Computed values

compound & case & method & remark & typical nearest Mo–Mo distance [angstrom] & typical separation between each Mo atom and its closest Ru atom [angstrom] & typical nearest Ru–Ru distance [angstrom] \\
\hline
structurally amorphous Ru$_{65}$Mo$_{35}$ & melt-and-quench method & DFT-PBEsol & a learned potential made the glass & 2.67 & 2.52 & 2.54 \\